First-principles data

Compound, Space group, System, Method, Remark, E_f [eV]
Si2CGe, P-4m2, "neutral C vacancy, under -1% of biaxial strain in the (001) plane (on the ordered crystal's own axes), 32-atom cell, from the pure elements", LDA, -, 0.69
RuNiGeSi, P2₁, "neutral antisite Si on the Ru sublattice, 32-atom supercell, elemental reference states", r²SCAN+rVV10, -, 3.63
Ru₄CoNiAl₆, Cmmm, "neutral vacancy on the Al sublattice (8-fold site), 36-atom supercell, elemental reference states", MACE-MPA-0 (machine-learned potential), -, 3.65
Zn2SiO4, I-42d, "neutral H interstitial, 28-atom cell, from the pure elements", WC, -, 1.73
InGaAl2Sb4, Pmm2, "neutral Sb vacancy (next to 2 Al and 2 In), 32-atom cell, from the pure elements", PBEsol, -, 2.53
Pb2ZrTiO6, Imm2, "neutral Ti-on-Zr antisite, 40-atom cell, from the pure elements", r2SCAN, doubtful: it includes the strain energy of another functional's geometry, 1.03
BiRuO₃, R3c, "neutral vacancy on the O sublattice, 30-atom supercell, elemental reference states", SevenNet-0 (machine-learned potential), doubtful: it relaxed to a cell whose proportions differ from the given one's by over 8%, 3.26
Pb₃SSe₂, Immm, "neutral interstitial S, 30-atom supercell, elemental reference states", r2SCAN, doubtful: it includes the strain energy of another functional's geometry, 0.86